HfZrTi2O8 (I-4m2), (100) surface, 3.4 Å film by DFT-r2SCAN → ionization potential 7.36 eV
VMo2GeSi5 (Cm, no. 8) by DFT (LDA) → computed band gap 0.00 eV